Simulation summary

a free-standing (101) film of 5 cation layers cut from tetragonal (P42/nmc) HfO2, indexed on a 3.6 × 3.6 × 5.2 Å cell, with 5 H2O taken up on each face per 45 Å² cell
functional: r2SCAN+rVV10
remark: not checked against measurements; the bare film is only metastable; it may have no barrier to the lower form; some molecules are loosely bound and turn easily; sensitive to the arrangement of H; only metastable
ionisation potential shift relative to the clean slab (measured from the bulk valence band maximum, averaged over the two faces): -2.06 eV